First-principles data

crystal & case & functional & remark & most negative segregation energy among the sites, from the most stable site in bulk Cu (negative = attractive) [eV] \\
\hline
Ag segregated to the Σ11 (113)[1-10] symmetric tilt GB in face-centred cubic Cu & 1.18 solute atoms per nm² & r2SCAN & this method missed its lab check & -0.25 \\